DFT results

HfTiIr2Ni4Ge4 [I4mm]; SevenNet-0 (machine-learned potential) (remark: doubtful: the cell and its end members may not have kept one structure); ΔH<sub>mix</sub> relative to TiIrNi<sub>2</sub>Ge<sub>2</sub> (P4mm) and HfIrNi<sub>2</sub>Ge<sub>2</sub> (P4mm): 2.789 meV per atom